Compound, Case, Method, Remark, Formation enthalpy [eV]
ordered Hf0.5Zr0.5S2, "point defect V_Zr (q = 0) in a sheet, 24-atom cell, from the pure elements", r²SCAN+D3(BJ)-ATM, doubtful: it includes the strain energy of another functional's geometry, 8.08